formula & space group & case & method & remark & result \\
\hline
UCo₂Si₂ & P4/nmm & - & r2SCAN meta-GGA & doubtful: the cell isn't fully relaxed & R(589 nm) 53.87 %; 589 nm refractive index 3.387; optical constant k at λ = 589 nm 3.181; 193 nm refractive index 2.143; optical constant k at λ = 193 nm 1.878 \\
Ba2Ag3Se2P2 & I4/mmm & - & PET-MAD-S 1.6 (machine-learned potential) & - & ΔH_f -0.71 eV/atom \\
W₅Mn & Cmmm & - & DFT (PBEsol) & - & speed of sound (longitudinal, polycrystalline) 5.075 km/s; transverse sound velocity v_t of the polycrystalline aggregate 2.700 km/s; θ_D from the mean sound velocity 364.4 K \\
Na₂TiN₂ & P-3m1 & on the lattice of Cu2TiN2 & r2SCAN meta-GGA & doubtful: the result may have an error that comes from the set-up or the analysis & VRH shear modulus G 54.10 GPa; VRH-averaged elastic modulus E 139.0 GPa; C11 400.8 GPa; C12 169.5 GPa; C13 104.0 GPa; C33 54.40 GPa \\
C5H3BrOS & P21/c & - & rVV10 & - & calculated band gap E_g 2.34 eV \\
Ca3Y & P4/mmm & - & optB88-vdW & doubtful: it includes the strain energy of another functional's geometry & ΔH_f 0.10 eV/atom \\
TaWIrCo5 & Amm2 & - & r2SCAN meta-GGA & - & bulk modulus K 302 GPa \\
PtAgF₆ & R-3 & at 8 GPa & DFT (PBEsol) & - & density of states within about 0.2 eV of the Fermi energy 0.877 states/eV per atom \\
TiTcPtAl & F-43m & - & HSE06 hybrid DFT & doubtful: it includes the strain energy of another functional's geometry & ΔH_f -1.09 eV/atom \\
CdWN₂ & P6₃/mmc & - & r2SCAN meta-GGA & - & average volume per atom 11.3 Å3/atom \\
Cs₄Ag₂PAs & Amm2 & -1.6% biaxial strain in the (100) plane & revPBE0 & - & calculated band gap E_g 2.38 eV \\
H₂Hg₂O₃ & P-3m1 & on the lattice of H2Cd2O3 & rev-vdW-DF2 & - & calculated band gap E_g 0.00 eV \\
TiSnS₂Se₂ & P-3m1 & - & rev-vdW-DF2 & - & average volume per atom 22.6 Å3/atom \\
HfMnSe₄ & C2/m & - & optPBE-vdW & - & net spin moment 0.51 μB/atom \\
Fe₅PtPdNi₃ & Amm2 & - & DFT (PBEsol) & - & average volume per atom 11.8 Å3/atom \\
MnPd₅Bi & P4/mmm & spins 120° spiral & DFT (PBEsol) & doubtful & E − E(FM start) 51.08 meV per Mn atom \\